Calculated properties

With HSE06 hybrid DFT, we obtain for zirconium gallium phosphide (Zr<sub>6</sub>GaP<sub>2</sub>) (P-62m, hexagonal) a mean atomic volume of 19 Å³/atom.